Calculated properties

A neutral La vacancy (next to 1 Cu, 3 La and 12 Pd) in La3Pd8Cu [Cm] (36-atom cell, from the pure elements) was studied in PBEsol, where its defect formation enthalpy ΔH_f equals 2.8 eV.
Within r²SCAN+rVV10, a neutral Ga vacancy (next to 5 Ga, 2 La and 5 Zn) in LaZn5Ga7 [C2] (26-atom cell, from the pure elements) (remark: doubtful) is found to have a defect formation enthalpy ΔH_f of -0.1 eV.
A neutral As-on-Se antisite in a sheet of Te2As2Se (60-atom cell, from the pure elements) was studied in r2SCAN, where its defect formation enthalpy ΔH_f equals 1.2 eV.
A neutral Ta-on-Nb antisite (site 2 of 6) in Ta2Nb6AsP7 [Pm] (32-site supercell, all Δμ = 0 relative to the elemental phases) was studied in LDA (remark: doubtful: it includes the strain energy of another functional's geometry), where its defect formation enthalpy ΔH_f equals 0.2 eV.
A neutral N vacancy in Sr2N2Cl [C2/c] (30-site supercell, all Δμ = 0 relative to the elemental phases) was studied in r²SCAN+D3(BJ)-ATM, where its defect formation enthalpy ΔH_f equals 0.6 eV.
Within PBEsol, a neutral Ti vacancy in TiNbSn4 [I4/mcm] (24-site supercell, all Δμ = 0 relative to the elemental phases) is found to have a defect formation enthalpy ΔH_f of 1.8 eV.
Within HSE06, a neutral Ni vacancy in HfNiP [Pnma] (24-atom cell, from the pure elements) (remark: doubtful: it includes the strain energy of another functional's geometry) is found to have a defect formation enthalpy ΔH_f of 1.1 eV.
Within PBEsol, neutral F in an interstitial position in Th3P4-type Zr3N4 (28-atom simulation cell, Zr-rich chemical potentials) is found to have a defect formation enthalpy ΔH_f of 1.3 eV.
Within PBEsol, a neutral vanadium-on-Co antisite (next to 8 Si) in VCo3Si5 [I-4m2] (36-site supercell, all Δμ = 0 relative to the elemental phases) is found to have a defect formation enthalpy ΔH_f of 2.9 eV.
Within optB86b-vdW, a neutral Se vacancy in Pd2AgSe4 [Fd-3m] (56-site supercell, all Δμ = 0 relative to the elemental phases) (remark: doubtful: it includes the strain energy of another functional's geometry) is found to have a defect formation enthalpy ΔH_f of 1.4 eV.
Within r²SCAN+SOC, a neutral Al-on-Ti antisite in ordered Hf0.5Ti0.5Al [P4/mmm] (32-site supercell, all Δμ = 0 relative to the elemental phases) (remark: doubtful: it includes the strain energy of another functional's geometry) is found to have a defect formation enthalpy ΔH_f of 0.0 eV.
Within SevenNet-0 (machine-learned potential), a neutral S-on-C antisite in Zr3C2S [P6_3/mmc] (48-site supercell, all Δμ = 0 relative to the elemental phases) is found to have a defect formation enthalpy ΔH_f of -0.9 eV.
A neutral Pd vacancy (site 1 of 2) in Pd3NiS4 [P42/m] (32-atom cell, from the pure elements) was studied in optPBE-vdW (remark: doubtful: it includes the strain energy of another functional's geometry), where its defect formation enthalpy ΔH_f equals 2.0 eV.
A neutral Hf vacancy (site 1 of 2) in Hf4VC5 [R-3m] (30-site supercell, all Δμ = 0 relative to the elemental phases) was studied in HSE06 (remark: doubtful: it includes the strain energy of another functional's geometry), where its defect formation enthalpy ΔH_f equals 10.6 eV.
Within PBEsol, a neutral O vacancy (next to 2 Ta) in K3ZrTa2O9 [P-3m1] (30-site supercell, all Δμ = 0 relative to the elemental phases) is found to have a defect formation enthalpy ΔH_f of 0.4 eV.
A neutral In interstitial in Hf6PtIn2 [P-62m] (27-site supercell, all Δμ = 0 relative to the elemental phases) was studied in PBEsol, where its defect formation enthalpy ΔH_f equals 3.5 eV.
Neutral H in an interstitial position in Ba2Sr7 [P-31m] (27-atom simulation cell, Ba-rich chemical potentials) was studied in PBEsol+D3 (remark: doubtful: it includes the strain energy of another functional's geometry), where its defect formation enthalpy ΔH_f equals -1.1 eV.
A neutral As vacancy (site 1 of 2) in Ga5N2As3 [C2] (30-site supercell, all Δμ = 0 relative to the elemental phases) was studied in r2SCAN, where its defect formation enthalpy ΔH_f equals 3.5 eV.
A neutral Ga interstitial in ordered In0.375Ga0.625P [Cm] (48-site supercell, all Δμ = 0 relative to the elemental phases) was studied in PBEsol, where its defect formation enthalpy ΔH_f equals 2.9 eV.
Within r²SCAN+rVV10, neutral H in an interstitial position in La2IrPt3Ga4 [P-4m2] (30-site supercell, all Δμ = 0 relative to the elemental phases) is found to have a defect formation enthalpy ΔH_f of 0.0 eV.
A neutral Sb vacancy in Ag2MnSbSe4 [Pmn21] (32-atom cell, from the pure elements) was studied in LDA (remark: doubtful: it includes the strain energy of another functional's geometry), where its defect formation enthalpy ΔH_f equals 2.4 eV.
A neutral Sr vacancy in Sr3MgP [Pm-3m] (40-site supercell, all Δμ = 0 relative to the elemental phases) was studied in r2SCAN, where its defect formation enthalpy ΔH_f equals 2.3 eV.
A neutral Zn vacancy (site 3 of 4) in Mg3Zn4S2Se5 [R3m] (42-atom cell, from the pure elements) was studied in PET-OMat-S (machine-learned potential), where its defect formation enthalpy ΔH_f equals 3.2 eV.
Within PBEsol, a neutral Cu-on-Nb antisite in NbPd6Cu [P4/mmm] (32-site supercell, all Δμ = 0 relative to the elemental phases) is found to have a defect formation enthalpy ΔH_f of 2.2 eV.